DFT results

tetragonal BaTiO3 [P4mm], interstitial Cr / r²SCAN (remark: the perfect host is probably unstable at 0 K) / nearest-neighbor Cr-O distance (charge state +6) 1.62 Å / nearest-neighbor Cr-O distance (charge state +5) 1.72 Å / nearest-neighbor Cr-O distance (charge state +4) 1.79 Å / nearest-neighbor Cr-O distance (charge state +3) 1.85 Å / nearest-neighbor Cr-O distance (charge state +2) 1.94 Å
tetragonal lead(II) titanate, interstitial chromium / HSE06 / nearest-neighbor Cr-O distance (charge state +6) 1.73 Å / nearest-neighbor Cr-O distance (charge state +3) 1.89 Å / nearest-neighbor Cr-O distance (charge state +2) 1.93 Å / nearest-neighbor Cr-O distance (charge state +1) 1.95 Å / nearest-neighbor Cr-O distance (charge state 0) 1.95 Å